compound & symmetry & method & result \\
\hline
CoCu$_{3}$ & R$\bar{3}$m, rhombohedral & WC & near-Fermi-level density of states (DOS, window half-width ≈ 0.2 eV) 0.665 states/eV per atom; ⟨v$_{F}$⟩ 4.272 10⁵ m/s; degree of spin polarisation around E$_{F}$ -53.07 %; highest spin magnetic moment among all atomic sites 1.654 Bohr magnetons \\
Ni$_{4}$GeSi & P$\bar{6}$m2, hexagonal & PW91 & near-Fermi-level density of states (DOS, window half-width ≈ 0.2 eV) 0.601 states/eV per atom \\